Computed values

ZrTi<sub>4</sub>N<sub>2</sub> (R-3m) / r²SCAN+D4 (remark: the magnetic order is undecided) / magnetic moment: 0.1 μB/atom
NiTaO4 (I41md) / r²SCAN+U / free path beyond which half of the heat is carried at 300 K by the Boltzmann equation in r2SCAN+U: 46.8 nm / share of the heat-carrying phonons' scattering that is by four-phonon collisions at 300 K by the Boltzmann equation in r2SCAN+U: 5.4 % / rise in the lattice thermal conductivity in r2SCAN+U at 300 K with one isotope of each element: 0.4 %